Calculated properties

crystal  space group  system  functional  remark  surface energy per unit area [J m⁻²]
Ba4Au3Si20  Pm-3n  (111) surface  r2SCAN  -  0.87
V5Ge3C (0001)  P6_3/mcm  -  r2SCAN  -  2.01
ZnCu2SiSe2S2 (11-1)  C2  -  r²SCAN+rVV10  -  0.61
ordered AgIn0.5Al0.5SeS (10-1)  C2  -  r2SCAN  perhaps lowered by a distortion  0.58
Li2ZnF4  Imma  (001) surface  r2SCAN  -  0.60
Al2Zn10Ca (110)  Fmmm  -  r2SCAN  -  0.92
ordered In0.5Ga1.5O3 (20-1)  Cm  -  r2SCAN  -  0.99
Al2Mg5Ba (103)  Immm  -  r2SCAN  -  0.74
MgPo (211)  F-43m  -  r2SCAN  -  0.42
Tb2SrO4 (302)  Pnma  -  r2SCAN  -  1.22
Bi2OF4  C2/c  (100) surface  r2SCAN  -  0.33
Pd4La3Ge4 (107)  Immm  -  r2SCAN  -  1.03
MnRaS2 (010)  Cmcm  spin-paired calculation  r²SCAN+rVV10  -  0.73
CrTaB4 (11-24)  P6/mmm  -  r2SCAN  -  2.45
Sc2Te (301)  Pnma  -  r²SCAN+rVV10  -  1.11
LaCu2In2  P4/nmm  (100) surface  r²SCAN+rVV10  -  1.30